r2SCAN+rVV10 predicts that Fr2 In1 K1 Sb2 (Ibam) has an E_above_hull of 0.0 meV atom⁻¹, a theoretical density of 5.44 g/cc and a formation energy per atom including spin-orbit coupling of -0.605 eV atom⁻¹.